First-principles data

Within r²SCAN+rVV10, triclinic IrSbTe₄ [P1] is found to have a magnetic moment of 0.0 Bohr magnetons per atom.
Within r²SCAN+rVV10, SrC2 [C2/m] is found to have a calculated density of 3.24 g cm⁻³, an E_compound − E_competing phases of 29 meV per atom and an energy of cohesion of 5.93 eV atom⁻¹. In experiments on SrC2 (tetragonal, I4/mmm), the density is 3.2 g/cm³.
Within r2SCAN, monoclinic Cu₂HfO₄ [P2₁/c] is found to have a cell volume per atom of 11 Å3/atom.
tetragonal Ag₂CdGeO₄ [I4̄] was studied in r2SCAN, where its ΔHf equals -1.0 eV atom⁻¹.
Within r²SCAN+rVV10, monoclinic CuFe₂HfC₂O₄F₁₂ [C2/c] is found to have an elastic shear modulus of 26 GPa and a Young modulus of 67 GPa.
monoclinic PdGa₂Se₄ [C2/m] was studied in r²SCAN+rVV10, where its calculated density equals 5.51 g cm⁻³, its E_compound − E_competing phases equals 29 meV per atom and its energy of cohesion equals 3.62 eV atom⁻¹.
Within r2SCAN, monoclinic Ca₂Bi₂(PO₄)₃Cl [Cm] is found to have a magnetic moment of 0.0 Bohr magnetons per atom.
Within r2SCAN, monoclinic Cu₂ZrO₅ [C2/m] is found to have a ΔHf of -1.6 eV atom⁻¹.
Within r²SCAN+U, tetragonal manganese(II) molybdate [I4₁md] is found to have a calculated density of 5.50 g cm⁻³, an E_compound − E_competing phases of 86 meV per atom and a D(EF) of 0.03 per eV per atom. Experimentally, MnMoO4 (α, C2/m) has a density of 4.05 g/cm³ (297 K, pycnometry).
LaMnAlO4 [P1] was studied in r²SCAN+U, where its magnetic moment equals 0.0 Bohr magnetons per atom.
rhombohedral palladium(IV) fluoride [R3̄] was studied in r2SCAN, where its ΔHf equals -1.3 eV atom⁻¹.
monoclinic LiBa₂LaBe₂(CO₃)₆ [C2] was studied in r2SCAN, where its calculated density equals 3.66 g cm⁻³, its E_compound − E_competing phases equals 49 meV per atom and its energy of cohesion equals 6.04 eV atom⁻¹.
Within r2SCAN, orthorhombic CuFeVO₅ [Pnma] is found to have a maximum local magnetic moment of 3.65 μB, a net magnetization of 0.00 T and a magnetic energy difference ΔE = E_other − EFM (lowest-energy other order) of -98 meV per magnetic atom.
Within r²SCAN+U+rVV10, orthorhombic K₂Fe₂Cl₇ [Imma] is found to have a cell volume per atom of 25 Å3/atom.
monoclinic RePdP₂ [P2₁/c] was studied in r²SCAN+rVV10, where its ΔHf equals -0.4 eV atom⁻¹.
Within r2SCAN, tetragonal SrSc₂O₂ [P4/nmm] (remark: the magnetic order is undecided) is found to have a maximum local magnetic moment of 0.10 μB, a net magnetization of 0.03 T and a modulus of the electron spin polarization P(EF) of 6 %.